Computed values

Within r²SCAN+rVV10, the etch step (*Si)SiF3 + H2O(g) → *SiH + SiF3(OH)(g) (H2O breaking the last Si-Si back bond) on Si(111):H with one H per top Si (1.15 nm² surface cell) is found to have a Si-H distance of the newly formed bond in the product of 1.50 Å.